amorphous gallium-zinc oxide (5:1 Ga:Zn), Zn atom (bonded to 4 O; 2.95 Å from the defect) at interstitial H (charge -1; as a hydroxyl; nearest metals Ga at 2.3 Å, Ga at 2.3 Å, Zn at 3.0 Å, Ga at 3.0 Å and Ga at 3.1 Å) by DFT-r2SCAN (remark: such values missed their lab check; a learned potential made the glass; the structure isn't a minimum in HSE06; metals trap two of the electrons) -> ⁶⁷Zn quadrupole coupling constant (C_Q) 23.5 MHz, ηQ 0.15
amorphous indium-zinc oxide (1:1 In:Zn), O atom (bonded to 4 Zn; 3.74 Å from the defect) at interstitial H (charge -1; as a hydroxyl; nearest metals Zn at 2.3 Å, In at 2.5 Å, Zn at 2.5 Å, Zn at 2.7 Å and In at 3.0 Å) by DFT-r2SCAN (remark: such values missed their lab check; a learned potential made the glass; it may ionize in a larger cell; metals trap two of the electrons, and in HSE06 such forms are almost never as stable as charge +1; includes a lasting rearrangement of the glass) -> ¹⁷O quadrupolar coupling constant C_Q -2.46 MHz, ηQ 0.53
rutile titanium(IV) oxide (No. 136), Pd_Ti, charge -1, spin 1/2, about D2h symmetry, nucleus: Ti with 6 O at 1.87 to 2.00 Å, 3.58 Å from the atom with the most spin, mean of 4 alike by DFT-HSE06 -> Voronoi spin population of the atom 0.026 electrons, PAW-sphere p spin population of the atom 0.001 electrons, d-orbital spin population in the atom's PAW sphere 0.026 electrons
wurtzite Zn0.67Mg0.33O with Ti on 4.17% of the cation sites and compensating vacancies on 4.17% of the cation sites, stress-free, one quasi-random Zn28Mg16Ti2O48 cell, uniform polarization reversal through the layered hexagonal structure by r2SCAN+rVV10 -> average anion displacement during polarization switching, measured against the cations 0.997 Å, effective charge of an anion over its travel -1.99 e